DFT results

formula  case  method  remark  result
a-InGaZnO4 model prepared by cooling at 270 K/ps  O atom (neighbours Ga at 1.89 Å (which has 5 O), Zn at 2.20 Å (4 O), In at 2.20 Å (6 O), In at 2.21 Å (5 O), Zn at 2.47 Å (4 O); 2.78 Å from the defect) at an O vacancy holding one H (charge +1; as H on metal; the missing O was bonded to 2 In and 2 Zn; nearest metals Zn at 1.7 Å, Zn at 2.0 Å, In at 2.1 Å, In at 3.0 Å and In at 3.5 Å)  HSE06 on r²SCAN geometries  such values missed their lab check; a learned potential made the glass  C_Q(¹⁷O) -1.49 MHz; EFG asymmetry parameter η 0.59
a-SiO2 surface at a coverage of 4.1 Si-CH3 nm⁻²  etch step (*O)2Si(CH3)2 + HF(g) + HF(g) → (*O)2SiF(CH3) + CH4(g) + HF(g) (HF replacing CH3, with a second HF as the proton's relay), site: Si, initial bonds: O 1.64 Å, O 1.65 Å, C 1.84 Å, C 1.85 Å, bond broken: 1.85 Å, cell area: 1.45 nm²  r²SCAN+rVV10  not checked against measurements; one patch of a glass that a learned potential made; one site of one small amorphous model  co-adsorption energy of the two reactant molecules (negative if bound) -0.95 eV; net energy change from separated reactants to separated products at the best site located -2.34 eV